{"compound": "In", "space_group": "Im-3m", "method": "PBEsol", "density of states N(E) averaged over approximately EF ± 0.2 eV [states/eV per atom]": 0.471, "average Fermi velocity [10⁵ m/s]": 14.90, "C11 [GPa]": 42.19, "C12 [GPa]": 45.30, "C44 [GPa]": 10.89}
{"compound": "monoclinic Ir2Au2Ga3Al3", "space_group": "Pm, monoclinic", "system": "+1.6% uniaxial strain along [001]", "method": "rSCAN", "density of states N(E) averaged over approximately EF ± 0.2 eV [states/eV per atom]": 0.195}
{"compound": "TiNbO4", "space_group": "Cmmm", "method": "PBEsol", "density of states N(E) averaged over approximately EF ± 0.2 eV [states/eV per atom]": 0.577, "relative energy E_rel (reference: I41/a structure) [meV/atom]": -93.12}
{"compound": "orthorhombic PtPdSi2", "space_group": "Pmn21, orthorhombic", "system": "+1.6% biaxial strain in the (001) plane, other dimensions held", "method": "LDA", "density of states N(E) averaged over approximately EF ± 0.2 eV [states/eV per atom]": 0.232, "E_strained − E_unstrained [meV/atom]": 9.328, "mean biaxial stress (tension positive) [GPa]": 6.173}
{"compound": "Zr2CSn MAX phase", "system": "+1.5% biaxial strain in the (0001) plane, other dimensions held", "method": "PBEsol", "density of states N(E) averaged over approximately EF ± 0.2 eV [states/eV per atom]": 0.394, "E_strained − E_unstrained [meV/atom]": 7.220, "mean biaxial stress (tension positive) [GPa]": 4.475}
{"compound": "CdZn9", "space_group": "Amm2", "system": "at 7.5 GPa", "method": "r2SCAN", "density of states N(E) averaged over approximately EF ± 0.2 eV [states/eV per atom]": 0.203}
{"compound": "tetragonal GeInSbS4", "space_group": "I-4m2, tetragonal", "method": "SCAN", "density of states N(E) averaged over approximately EF ± 0.2 eV [states/eV per atom]": 0.113}
{"compound": "monoclinic IrNiCu2", "space_group": "Cm, monoclinic", "method": "PBEsol", "density of states N(E) averaged over approximately EF ± 0.2 eV [states/eV per atom]": 1.083, "average Fermi velocity [10⁵ m/s]": 2.364}
{"compound": "orthorhombic TaNb3C2N2", "space_group": "Pmm2, orthorhombic", "system": "+0.5% biaxial strain in the (001) plane", "method": "PBEsol", "density of states N(E) averaged over approximately EF ± 0.2 eV [states/eV per atom]": 0.540, "E_strained − E_unstrained [meV/atom]": 1.165, "mean biaxial stress (tension positive) [GPa]": 3.575}
{"compound": "orthorhombic MnFePd3Ni3", "space_group": "Pmmm, orthorhombic", "system": "+0.8% uniaxial strain along [010]", "method": "r2SCAN", "density of states N(E) averaged over approximately EF ± 0.2 eV [states/eV per atom]": 0.477, "near-EF spin polarization [%]": -43.52, "maximum site-projected spin moment [μ_B]": 3.996, "E_strained − E_unstrained [meV/atom]": 0.382, "uniaxial stress (tension positive) [GPa]": 1.242}
{"compound": "orthorhombic CoPt2Si6", "space_group": "Immm, orthorhombic", "system": "at 2.5 GPa", "method": "PBEsol", "density of states N(E) averaged over approximately EF ± 0.2 eV [states/eV per atom]": 0.168}
{"compound": "orthorhombic Zr2VN3", "space_group": "Immm, orthorhombic", "method": "PBEsol", "density of states N(E) averaged over approximately EF ± 0.2 eV [states/eV per atom]": 0.497, "near-EF spin polarization [%]": 23.13, "maximum site-projected spin moment [μ_B]": 1.142}
{"compound": "tetragonal NbO2", "space_group": "I41/amd, tetragonal", "system": "at 6 GPa", "method": "PBE", "density of states N(E) averaged over approximately EF ± 0.2 eV [states/eV per atom]": 0.238, "enthalpy relative to the fluorite phase [meV/atom]": -123.8}
{"compound": "hexagonal Zr4InAlC2", "space_group": "P-6m2, hexagonal", "system": "on the lattice of Zr4CdAlC2", "method": "PBEsol", "density of states N(E) averaged over approximately EF ± 0.2 eV [states/eV per atom]": 0.313}
{"compound": "Ni2NBr", "space_group": "P3m1", "method": "r2SCAN+rVV10", "density of states N(E) averaged over approximately EF ± 0.2 eV [states/eV per atom]": 0.931}
{"compound": "tetragonal ReMoO6", "space_group": "P4/mmm, tetragonal", "method": "PBE", "density of states N(E) averaged over approximately EF ± 0.2 eV [states/eV per atom]": 0.165}
{"compound": "rhombohedral Bi2RuFeO6", "space_group": "R3, rhombohedral", "system": "+1.5% uniaxial strain along [0001]", "method": "PBE", "density of states N(E) averaged over approximately EF ± 0.2 eV [states/eV per atom]": 0.672, "near-EF spin polarization [%]": 41.85, "maximum site-projected spin moment [μ_B]": 3.489, "E_strained − E_unstrained [meV/atom]": 0.432, "uniaxial stress (tension positive) [GPa]": 0.920}
{"compound": "Ga2AlInAsBi3", "space_group": "Cm", "system": "+1% uniaxial strain along [010]", "method": "r2SCAN", "remark": "doubtful", "density of states N(E) averaged over approximately EF ± 0.2 eV [states/eV per atom]": 0.036}
{"compound": "ReCu", "space_group": "P4/mmm", "method": "PBE", "density of states N(E) averaged over approximately EF ± 0.2 eV [states/eV per atom]": 0.623, "average Fermi velocity [10⁵ m/s]": 5.382, "C11 [GPa]": 393.3, "C12 [GPa]": 235.4, "C13 [GPa]": 173.6, "C33 [GPa]": 286.5}
{"compound": "monoclinic TiPdNi2Si4", "space_group": "Pm, monoclinic", "system": "-1% biaxial strain in the (001) plane", "method": "revPBE", "density of states N(E) averaged over approximately EF ± 0.2 eV [states/eV per atom]": 0.598, "E_strained − E_unstrained [meV/atom]": 1.465, "mean biaxial stress (tension positive) [GPa]": -1.550}
{"compound": "cubic TaN", "method": "PBE", "density of states N(E) averaged over approximately EF ± 0.2 eV [states/eV per atom]": 0.425, "shear modulus (VRH average) [GPa]": 123.6, "VRH Young's modulus [GPa]": 329.8, "C11 [GPa]": 710.7, "C12 [GPa]": 140.8, "C44 [GPa]": 65.15, "experimental value": "TaN (hcp): Young's modulus 575.6 GPa"}
{"compound": "tetragonal Sr2NbSnO6", "space_group": "P4/mmm, tetragonal", "method": "LAK", "density of states N(E) averaged over approximately EF ± 0.2 eV [states/eV per atom]": 0.334}
{"compound": "ScZrCo2In", "space_group": "Cmmm", "system": "at 2.5 GPa", "method": "LDA", "density of states N(E) averaged over approximately EF ± 0.2 eV [states/eV per atom]": 0.958}
{"compound": "Cu2HgPbTe4", "space_group": "I-42m", "method": "revPBE+D3(BJ)", "density of states N(E) averaged over approximately EF ± 0.2 eV [states/eV per atom]": 0.269}
{"compound": "Nb2W5", "space_group": "C2/m", "method": "r2SCAN", "density of states N(E) averaged over approximately EF ± 0.2 eV [states/eV per atom]": 0.405}
{"compound": "trigonal YSc2N3", "space_group": "P-3m1, trigonal", "system": "+1% biaxial strain in the (10-10) plane", "method": "PBEsol", "density of states N(E) averaged over approximately EF ± 0.2 eV [states/eV per atom]": 0.028, "E_strained − E_unstrained [meV/atom]": 3.146, "mean biaxial stress (tension positive) [GPa]": 4.237}
{"compound": "L11 PtCu", "space_group": "R-3m, rhombohedral", "system": "+2% uniaxial strain along [0001]", "method": "PBE", "density of states N(E) averaged over approximately EF ± 0.2 eV [states/eV per atom]": 0.430, "average Fermi velocity [10⁵ m/s]": 7.558, "E_strained − E_unstrained [meV/atom]": 4.533, "uniaxial stress (tension positive) [GPa]": 4.969}
{"compound": "trigonal Mn3PtNi2Sb3", "space_group": "P3m1, trigonal", "system": "-3% biaxial strain in the (0001) plane, other dimensions held", "method": "AM05", "density of states N(E) averaged over approximately EF ± 0.2 eV [states/eV per atom]": 0.232, "near-EF spin polarization [%]": 87.09, "maximum site-projected spin moment [μ_B]": 3.531}
{"compound": "L12 HfRh3", "system": "-3.6% biaxial strain in the (001) plane, other dimensions held", "method": "r2SCAN+SOC", "density of states N(E) averaged over approximately EF ± 0.2 eV [states/eV per atom]": 0.758, "average Fermi velocity [10⁵ m/s]": 4.857, "E_strained − E_unstrained [meV/atom]": 73.32, "mean biaxial stress (tension positive) [GPa]": -23.83}
{"compound": "Ti3Bi", "space_group": "P63/mmc", "method": "PW91+SOC", "density of states N(E) averaged over approximately EF ± 0.2 eV [states/eV per atom]": 1.584}
{"compound": "rhombohedral BaTiNi2Sb2", "space_group": "R3m, rhombohedral", "system": "-2% uniaxial strain along [0001]", "method": "PBEsol", "density of states N(E) averaged over approximately EF ± 0.2 eV [states/eV per atom]": 0.362, "E_strained − E_unstrained [meV/atom]": 2.462}
{"compound": "hexagonal Co4InBi", "space_group": "P-6m2, hexagonal", "method": "SCAN", "density of states N(E) averaged over approximately EF ± 0.2 eV [states/eV per atom]": 1.415, "near-EF spin polarization [%]": -77.78, "maximum site-projected spin moment [μ_B]": 1.758}